When ScInN2 [R-3m] (uniaxial strain ε = -1.2% along [1-100]) is calculated with GGA-PBE, the average Poisson strain is 0.293 %. When Ga4AlP5 [R3m] is calculated with vdW-DF-C09, the average electron effective mass is 0.34 m₀. When a two-dimensional structure of WTe2 (biaxial in-plane strain ε = -1%) is calculated with GGA-PBEsol, the density of electronic states g(E) within roughly 0.2 eV on either side of the Fermi level is 0.178 states/eV per atom, the energy relative to the unstrained structure is 3.338 meV per atom and the avg. in-plane σ2D (tension > 0) is -1.467 N/m. When La5Mn4AuAl15 [I4mm] is calculated with GGA-PBE, the largest single-site spin moment (m_max) is 3.280 Bohr magnetons. When CaMgS2 [P4/mmm] (same cell size and shape as SrMgS2) is calculated with r²SCAN, the mean nearest-neighbor separation is 2.851 Å and the ⟨dNN⟩ (Ca site, 6-fold coordination) is 2.855 Å. We ran MACE-MPA-0 (machine-learned potential) on ScGaAl2O6 [R3] and found that its average volume per atom is 10 Å^3/atom. We ran r2SCAN+rVV10 on Bi2FeAlO6 [Pmm2] (+1% isotropic strain within the (001) plane) (remark: not the ground state) and found that its largest single-site spin moment (m_max) is 4.057 Bohr magnetons. When tetragonal YOCl [P4/nmm] (-1.5% isotropic strain within the (001) plane) is calculated with GGA-PBEsol, the a-axis length is 3.806 Å, the c-axis lattice parameter is 6.727 Å, the calculated density is 4.784 g/cm^3, the mean nearest-neighbor separation is 2.481 Å, the shortest center-to-vertex distance in the Cl coordination polyhedron is 3.013 Å and the maximum distance from Cl to its first-shell neighbors is 3.806 Å. When unstrained YOCl (PbFCl type, P4/nmm) is measured, a = 3.903, c = 6.597 Å. When GeSi2 [C2/c] is calculated with GFN1-xTB (tight binding) (remark: doubtful: the gap is so narrow that the bands may be inverted), the average electron effective mass is 0.42 m₀. When a two-dimensional structure of SnSSe (uniaxially strained in-plane by +0.75%, normal to a shortest lattice vector) is calculated with HSE06@PBE, the theoretical direct gap Eg,dir is 1.601 eV. When Zn2ScAl3O8 [Cm] is calculated with MACE-MPA-0+D3(BJ) (machine-learned potential), the ΔEf is -2.8 eV per atom. We ran DFT-LDA on a two-dimensional structure of SnPbSSe (biaxial in-plane strain ε = +1.5%) (remark: doubtful) and found that its ionisation energy is 4.1 eV. When Ge3C [P-6m2] is calculated with DFT-LDA (remark: doubtful), the density of electronic states g(E) within roughly 0.2 eV on either side of the Fermi level is 0.129 states/eV per atom. When a sheet of MoSe2 (+1.5% biaxial strain in its plane) is calculated with HSE06@PBE, the ionisation energy is 5.5 eV. When Zr4Cu4HgGe [Cmmm] is calculated with rVV10, the density of electronic states g(E) within roughly 0.2 eV on either side of the Fermi level is 0.768 states/eV per atom. When Ba2ZrTiO6 [P4/mmm] is calculated with AM05, the average volume per atom is 14 Å^3/atom.